First-principles data

Rh(CCHCHCHCH)(CO)₂ (with cyclic CCHCHCHCH) adsorbed on the Rh(111) slab / rev-vdW-DF2 (remark: this method missed its lab check; a ligand is bound by another atom than usual) / formation energy relative to Rh(s), CH₄(g), H₂O(g) and H₂(g) 6.62 eV
AlN(0001) with 0.75 ML NH₂ and 0.25 ML NH₃ together capping every top Al atom, surface N atom (bonded to 2 H and Al, and to Ga of the adsorbate; accepting 2 H bonds from N, donating 2 H bonds to N; 0.1 Å above the adsorbate-free surface's top heavy atom) beside intact adsorbed GaMe3, θ = 1.00 nm⁻² / r²SCAN+rVV10 (remark: the slab has an unscreened polarization field) / smallest bonded N–H distance 1.02 Å / largest bonded N–H distance 1.04 Å / d(N–Al) 1.94 Å / substrate–adsorbate bond distance d(N–Ga) 2.31 Å / length of the shortest hydrogen bond accepted from N (H to acceptor) 2.12 Å / d_min(H···N) as H-bond donor 1.94 Å